DFT results

At the r2SCAN meta-GGA level, Cu<sub>2</sub>ZnSnSe<sub>3</sub>S (space group P1) shows an elastic modulus c<sub>24</sub> of 0.1 GPa, an elastic modulus c<sub>25</sub> of 0.2 GPa, an elastic modulus c<sub>26</sub> of -0.5 GPa, an elastic modulus c<sub>34</sub> of 0.1 GPa, an elastic modulus c<sub>35</sub> of 0.7 GPa and an elastic modulus c<sub>36</sub> of -0.3 GPa.

According to r2SCAN+rVV10, LiTl2GdCl6 (space group P-1) has a magnetization of 0.31 T.